{"formula": "VTe5", "sg": "Cmcm", "xc": "r2SCAN+rVV10", "states at Fermi level with spin-orbit coupling [per eV per atom]": 0.13}
{"formula": "Ti6MoIr5", "sg": "Cmmm, No. 65", "xc": "r2SCAN meta-GGA", "interband ε2 (0.5 eV)": 46, "interband ε2 (0.75 eV)": 32, "interband ε2 (1 eV)": 26, "interband ε2 (1.25 eV)": 23, "interband ε2 (1.5 eV)": 24, "interband ε2 (2 eV)": 33}